Computed values

compound, symmetry, case, method, remark, result, expt.
RbAu2Bi4, P42/mnm, (100) surface, r2SCAN+rVV10, -, work function 3.17 eV, -
Zr5Al3N, P63/mcm, -, r²SCAN, -, calculated band gap 0.00 eV, -
Ag2CdSiTeS3(111) surface, Cm, -, r2SCAN+rVV10, a learned potential puts a cut that couldn't be used 0.06 J/m² lower, semilocal electron affinity 4.49 eV; semilocal ionisation energy 5.43 eV, -
Ta5W4, I4/mmm, (001) surface, r²SCAN, -, surface energy 2.93 J/m², -
yttrium sesquisulfide (Y2S3), R-3m, -, r2SCAN+rVV10, -, formation energy -2.31 eV per atom, "Y2S3 (P21/m): formation enthalpy = -1180 kJ/mol, or -2.446 eV/atom (298 K)"
lithium monoarsenide (LiAs), P21/c, -, DD-r2SCANH with spin-orbit coupling, -, excess of the least direct gap over the band gap by DD-r2SCANH 0.29 eV, -
dizirconium silicide (Zr2Si), P-62m, (10-10) surface, r²SCAN, -, work function 3.62 eV, -
Pt6ZnIn(331) surface, Fm-3m, -, r²SCAN, -, surface energy 1.65 J/m², -
Li2PdSn, F-43m, -, r²SCAN, -, formation energy -0.59 eV per atom, -
defect chalcopyrite cadmium gallium telluride(101) surface, I-4, -, r2SCAN+rVV10, may be polar, surface energy 0.54 J/m², -
Hf3Ru3SiAs2, P-62m, -, r²SCAN, -, shear modulus 94 GPa; Young's modulus 246 GPa, -
NiOsO4, Cmmm, face: (3 1 1), "a learned potential, on slabs that it relaxed and DFT didn't", -, "mean surface energy of the equilibrium shape, from slabs that a learned potential relaxed and DFT didn't 1.197 J/m²; share of the equilibrium shape on its main form of face, from slabs that a learned potential relaxed and DFT didn't 41 %; flatness of the equilibrium shape, from slabs that a learned potential relaxed and DFT didn't 1.04; elongation of the equilibrium shape, from slabs that a learned potential relaxed and DFT didn't 1.29; sphericity of the equilibrium shape, from slabs that a learned potential relaxed and DFT didn't 0.90; share of the equilibrium shape on {311}, from slabs that a learned potential relaxed and DFT didn't 41 %", -